First-principles data

Task: estimate the HSE06 ΔSCF on r²SCAN+rVV10 geometries result for a C atom (in C4H13N2Si; bonded to 3 H and N; one of 4 alike) of the adsorbed product of the step O-H* + SiH(NMe2)3 → O-SiH(NMe2)2* + HNMe2 on hydroxylated monoclinic ZrO2(-111), with 4.5 bridging OH per nm² (coverage 0.75 per nm²) (remark: its lab check passed, but had no case like this; the product may have lower forms).
Answer: C 1s core ionization energy (relative to the vacuum level of the surface with no adsorbate, calibrated using one experimental peak) 290.87 eV

Task: estimate the PBEsol ΔSCF on r²SCAN+rVV10 geometries result for a C atom (in C2H6N; bonded to 3 H and N; one of 2 alike) of reacted SiH(NMe2)3 (split into C4H13N2Si (on Ga and N) and C2H6N (on Ga)) on pristine GaN (10-10) facet (coverage 1.01 × 10¹⁴ cm⁻²) (remark: its lab check passed, but had no case like this; other products may be lower).
Answer: C 1s core ionization energy (relative to the vacuum level of the surface with no adsorbate, calibrated using one experimental peak) 290.11 eV

Task: estimate the r²SCAN ΔSCF on r²SCAN+rVV10 geometries result for a C atom (bonded to O and 2 C, and to O of the surface) of intact adsorbed hexafluoroacetylacetone (enol) on clean anatase TiO2(101) (coverage 0.86 × 10¹⁴ cm⁻²) (remark: its lab check passed, but had no case like this; at best metastable, as a reacted form is lower).
Answer: C 1s core ionization energy (relative to the vacuum level of the surface with no adsorbate, calibrated using one experimental peak) 293.98 eV

Q: What does r²SCAN ΔSCF on r²SCAN+rVV10 geometries give for a C atom (in C5H7O2; bonded to 3 H and C; C-C 1.49 Å) of reacted acetylacetone (enol) (split into C5H7O2 (on Hf) and H (on O)) on hydroxylated monoclinic HfO2(-111), with 2.3 terminal OH, 2.3 bridging OH and 2.3 H2O per nm² (coverage 0.76 per nm²) (remark: its lab check passed, but had no case like this; other products may be lower)?
A: The C 1s core ionization energy (relative to the vacuum level of the surface with no adsorbate, calibrated using one experimental peak) is 289.55 eV.

Task: estimate the r²SCAN ΔSCF on r²SCAN+rVV10 geometries result for a C atom (in C12H33HfN4; bonded to 3 H and C; one of 4 alike) of reacted Hf(NEtMe)4 (turned into C12H33HfN4 (with H from the slab, on O)) on hydroxylated bixbyite In2O3(111), with 3.4 bridging OH per nm² (coverage 0.56 per nm²) (remark: its lab check passed, but had no case like this; other products may be lower).
Answer: C 1s core ionization energy (relative to the vacuum level of the surface with no adsorbate, calibrated using one experimental peak) 289.43 eV

Q: What does HSE06 ΔSCF on r²SCAN+rVV10 geometries give for a C atom (in a molecule with no bond to the surface; bonded to 2 H and 2 C) of intact adsorbed EtCOOH on Si(100)-(2×1), with one OH and one H on each dimer, and every OH on the same side of the row (coverage 0.85 per nm²) (remark: the surface is metastable, as it has a lower form; at best metastable, as a reacted form is lower)?
A: The C 1s core ionization energy (relative to the vacuum level of the surface with no adsorbate, calibrated using one experimental peak) is 290.28 eV.

Q: What does r²SCAN ΔSCF on r²SCAN+rVV10 geometries give for a C atom (bonded to H and 2 C) of intact adsorbed hexafluoroacetylacetone (enol) on pristine InP (110) facet (coverage 0.68 × 10¹⁴ cm⁻²) (remark: its lab check passed, but had no case like this)?
A: The C 1s core ionization energy (relative to the vacuum level of the surface with no adsorbate, calibrated using one experimental peak) is 289.06 eV.

Task: estimate the RPBE ΔSCF on r²SCAN+rVV10 geometries result for a C atom (bonded to H and 2 C, and to Ru of the surface; one of 4 alike) of intact adsorbed phenol on pristine RuAl (110) facet (coverage 1.00 × 10¹⁴ cm⁻²) (remark: its lab check passed, but had no case like this).
Answer: C 1s core-level binding energy relative to E_F (calibrated against one experimental peak) 284.27 eV

Task: estimate the r²SCAN ΔSCF on r²SCAN+rVV10 geometries result for a C atom (in C2H6N; bonded to 3 H and N; one of 4 alike) of the adsorbed product of the step Ti(NMe2)3* → Ti(NMe2)2* + NMe2* (earlier: Ti(NMe2)4 dissociates at its bond to NMe2) on pristine molybdenum (110) substrate (coverage 0.89 × 10¹⁴ cm⁻²) (remark: its lab check passed, but had no case like this; the product may have lower forms).
Answer: C 1s core-level binding energy relative to E_F (calibrated against one experimental peak) 285.50 eV

Task: estimate the PBEsol ΔSCF on r²SCAN+rVV10 geometries result for a C atom (in C12H31MoN4; bonded to 3 H and N; C-N 1.46 Å; one of 3 alike) of reacted Mo(NtBu)2(NMe2)2 (turned into C12H31MoN4 (with H from the slab, on O)) on amorphous Al2O3 with 7.2 OH per nm² (coverage 0.45 per nm²) (remark: its lab check passed, but had no case like this; one small patch, and a learned potential made the glass; the surface is metastable, as it has a lower form; other products may be lower).
Answer: C 1s core ionization energy (relative to the vacuum level of the surface with no adsorbate, calibrated using one experimental peak) 290.53 eV

Q: What does PBEsol ΔSCF on r²SCAN+rVV10 geometries give for a C atom (bonded to H, N and 2 C; one of 2 alike) of intact adsorbed (di-sec-butylamino)silane on bare Cu(111) (coverage 1.14 per nm²) (remark: its lab check passed, but had no case like this; the hole is probably overscreened in this small cell)?
A: The C 1s core-level binding energy relative to E_F (calibrated against one experimental peak) is 285.65 eV.

Q: What does HSE06 ΔSCF on r²SCAN+rVV10 geometries give for a C atom (in C11H19O2; bonded to O and 2 C; one of 2 alike) of reacted 2,2,6,6-tetramethyl-3,5-heptanedione (enol) (split into C11H19O2 (on Cu) and H (on O)) on pristine Cu2O (111) facet (coverage 0.81 × 10¹⁴ cm⁻²) (remark: its lab check passed, but had no case like this; another termination may be more stable; the surface is metastable, as it has a lower form; includes a rearrangement of the slab; other products may be lower; less sure, as electrons probably drifted into a level that the hole pulls down)?
A: The C 1s core ionization energy (relative to the vacuum level of the surface with no adsorbate, calibrated using one experimental peak) is 291.90 eV.